First-principles data

AlHf3B8 [P6/mmm] by r2SCAN meta-GGA -> total magnetic moment per atom 0.0 μ_B/atom
Sn2CaP2 [R-3m] by vdW-DF3-opt2 -> density 4.61 g/cc, ΔE vs. competing phases -53 meV atom⁻¹, total density of states (TDOS) at E_F 0.08 per eV per atom
CsK(ClO4)2 [R-3m], (10-17) surface by r2SCAN meta-GGA -> surface energy per unit area 0.2 J/m^2
Sr2CaF6 [Immm] by HSE06 hybrid DFT -> calculated energy gap 9.1 eV
L10 NiFe by r2SCAN meta-GGA -> energy cost of the most favourable interchange of two atoms of different species 0.51 eV
ZrTa2N [P4/nmm] by r2SCAN meta-GGA -> energy cost of the most favourable interchange of two atoms of different species 1.83 eV
Bi2AlGa [I-42d] by RPBE (remark: relaxed again to a volume 9% larger than its try's) -> adsorption energy of atomic hydrogen at the GGA-RPBE level 0.49 eV
CdSr4O5 [R-3m] by HSE06 hybrid DFT -> calculated E_g^dir 3.88 eV
AlCuTe2 [I-42d] by r2SCAN meta-GGA -> density 5.24 g/cc, ΔE vs. competing phases -35 meV atom⁻¹, E_coh 3.43 eV/atom; vs experiment: density = 5.5 g/cm³ (chalcopyrite)
Cd16Zn8TeSe16S7 [Pm] by HSEsol -> cell volume per atom 25 Å3/atom
CuSi23O48 [C2] by r2SCAN meta-GGA -> shear modulus G 39 GPa, Young's modulus 87 GPa
ScPdZn [P-62m] by r2SCAN meta-GGA -> formation energy from the elements -0.7 eV/atom
HfBa4Sb4 [P-43n] by r2SCAN+rVV10 -> formation energy from the elements -1.2 eV/atom
Ba4Ti3O10 [Fmm2], (010) surface by r2SCAN meta-GGA -> ionization potential 3.3 eV
MgZnSeS [P3m1] by the study of doping limits (r2SCAN, against HSE06's band edges) -> upper limit of the Fermi level under n-type doping, measured down from the CBM -0.04 eV, p-type doping limit above the VBM -0.20 eV
KBi2CuS4 [Cmc21] by r2SCAN+rVV10 -> density 5.56 g/cc, ΔE vs. competing phases 3 meV atom⁻¹, E_coh 3.45 eV/atom
PdNiSi2 [Pmc21] by DFT (PBEsol) -> density 6.98 g/cc, ΔE vs. competing phases 5 meV atom⁻¹, total density of states (TDOS) at E_F 0.26 per eV per atom
GaCu2Ca2 [Immm] by r2SCAN meta-GGA -> total magnetic moment per atom 0.0 μ_B/atom
rock-salt NbC [Fm-3m] by r2SCAN meta-GGA -> density 7.74 g/cc, E_coh 7.66 eV/atom, total density of states (TDOS) at E_F 0.35 per eV per atom; vs experiment: density = 7.85 g/cm³ (face-centred cubic), cohesive energy = 8.31 eV per atom (NaCl type)
Cd4Te2SeS [I-42m] by HSE06+D3 -> formation energy from the elements -0.6 eV/atom
Ca12Ti11GeB24O72 [P-1] by r2SCAN meta-GGA -> calculated energy gap 3.6 eV
In31PbN32 [Pm-3m] by r2SCANh -> total magnetic moment per atom 0.0 μ_B/atom
Pd2Se3 [Pmmn] by optB86b-vdW -> formation energy from the elements -0.2 eV/atom
Tc2NbGe [Fm-3m] by r2SCAN meta-GGA -> density 10.03 g/cc, ΔE vs. competing phases 10 meV atom⁻¹, E_coh 6.03 eV/atom, total density of states (TDOS) at E_F 0.60 per eV per atom
La3PdCu3 [Cmcm], (021) surface by r2SCAN meta-GGA -> work function φ 2.7 eV
Cu2CdSnSeS3 [Cm], neutral S vacancy, S-rich by r2SCAN meta-GGA -> formation energy 1.7 eV
(123)-oriented SnHgAg2Te4 surface [I-4] by r2SCAN+rVV10 -> surface energy per unit area 0.4 J/m^2
SnTi3Y4O14 [R-3m] by r2SCAN+U -> elongation ratio of the Wulff shape 1, particle flatness (Wulff model) 1.03, largest {hkl} Wulff area fraction 42 %, weighted surface energy γ̄ (Wulff shape) 1.35 J/m^2, 5 nm particle formation energy -3.360 eV/atom, Wulff shape sphericity Ψ 0.93
(112)-oriented Pd7ScSi2 surface [I4/mmm] by r2SCAN meta-GGA -> surface energy per unit area 1.7 J/m^2
Hf4BaN6 [Cmcm] by r2SCAN meta-GGA -> density 10.44 g/cc, ΔE vs. competing phases 19 meV atom⁻¹, E_coh 6.89 eV/atom
Bi2O2(SO3) [P1] by HSE06 hybrid DFT -> calculated E_g^dir 3.92 eV
Sn7CdBa8O16 [Cm] by r2SCANh -> calculated E_g^dir 2.08 eV, calculated fundamental gap including spin–orbit effects 1.76 eV, density 5.91 g/cc, ΔE vs. competing phases 139 meV atom⁻¹